Simulation summary

Calculations on the niobium tungsten oxide NbWO4 (Cmmm, #65) ((001) in-plane biaxial strain of -2.4%) with PBE yield a largest W–ligand distance in the first coordination shell of 2.041 Å and a strain perpendicular to the (001) plane of 2.381 %.
With rVV10, we obtain for WMo3O12 (Pm) (+1.5% biaxial strain in the (001) plane) a largest W–ligand distance in the first coordination shell of 2.180 Å and a strain perpendicular to the (001) plane of -2.163 %.